DFT results

We ran DFT-PBE on Pt<sub>2</sub>PdNiSi<sub>4</sub> in Pm, #6 and found that its unit-cell parameter a is 5.529 Å, its cell length b is 3.524 Å, its unit-cell edge length c is 5.967 Å, its mass per unit volume is 9.535 g/cm3, its mean nearest-neighbor separation is 2.395 Å and its ∠(a, c) of the conventional cell is 90.29 deg.
We ran DFT-PBEsol on LaScIn6 in P4/mmm (+2.4% biaxial strain in the (001) plane) and found that its unit-cell parameter a is 4.710 Å, its unit-cell edge length c is 8.948 Å, its mass per unit volume is 7.300 g/cm3, its mean nearest-neighbor separation is 3.205 Å, its d<sub>min</sub>(In–first shell) is 3.163 Å and its first-shell In bond distance (max.) is 3.336 Å.
When Ga2Al2B3As7 in I-4m2 is calculated with DFT-PBEsol, the unit-cell parameter a is 3.699 Å, the unit-cell edge length c is 38.05 Å, the mass per unit volume is 4.787 g/cm3, the mean nearest-neighbor separation is 2.249 Å, the d<sub>min</sub>(Al–first shell) is 2.396 Å and the first-shell Al bond distance (max.) is 2.415 Å.
We ran DFT-PBE on Hg2SSe in P3m1 (-3% biaxial strain in the (0001) plane) and found that its unit-cell parameter a is 4.206 Å, its unit-cell edge length c is 7.282 Å, its mass per unit volume is 7.622 g/cm3, its mean nearest-neighbor separation is 2.599 Å, its d<sub>min</sub>(Se–first shell) is 2.671 Å and its first-shell Se bond distance (max.) is 2.689 Å.